Computed values

crystal & symmetry & functional & remark & compression modulus [GPa] & lab value \\
\hline
hexagonal CuAuO$_2$ & P6$_3$/mmc, hexagonal & MACE-MPA-0 (machine-learned potential) & - & 128 & - \\
monoclinic AlIn$_2$GaP$_3$Sb & Pm, monoclinic & r2SCAN meta-GGA & - & 68 & - \\
monoclinic Ga$_4$Ge$_4$Te$_3$S & Pm, monoclinic & PET-OMat-S+D3(BJ) (machine-learned potential) & - & 33 & - \\
orthorhombic Nb$_2$WRh$_3$Al$_6$ & Cmmm, orthorhombic & PET-OMat-S (machine-learned potential) & - & 167 & - \\
MoW7N8 & Imm2 & PET-OMat-S (machine-learned potential) & - & 373 & - \\
tetragonal CsRbPdH$_4$ & P-4n2, tetragonal & DFT (PBEsol) & - & 14 & - \\
monoclinic Sr$_2$O$_5$I & C2, monoclinic & SevenNet-0 (machine-learned potential) & - & 59 & - \\
orthorhombic ZrNbFe$_2$AsP & Pmn2$_1$, orthorhombic & PET-OMat-S (machine-learned potential) & - & 201 & - \\
BaY2S3 & P-3m1 & MACE-MPA-0 (machine-learned potential) & - & 68 & - \\
hexagonal GaN (gallium mononitride) & P-6m2, hexagonal & rev-vdW-DF2 & - & 88 & GaN (4-coordinated): bulk modulus = 189 GPa \\
Ca4Zn2N2BiSb & I4/mmm & DFT (PBEsol) & - & 68 & - \\
monoclinic SrCaAuP & Cm, monoclinic & DFT (PBEsol) & doubtful: it relaxed to a cell whose proportions differ from the given one's by over 8% & 33 & - \\
orthorhombic V$_5$W$_3$ & Cmmm, orthorhombic & r2SCAN meta-GGA & - & 239 & - \\
monoclinic Sc$_2$Pb$_3$Ge & Pm, monoclinic & DFT (PBEsol) & - & 67 & - \\
orthorhombic MgCdHf$_2$Bi$_2$ & Cmcm, orthorhombic & PET-OMat-S (machine-learned potential) & - & 62 & - \\
hexagonal ZrW$_2$ & P6$_3$/mmc, hexagonal & PET-OMat-S (machine-learned potential) & - & 198 & - \\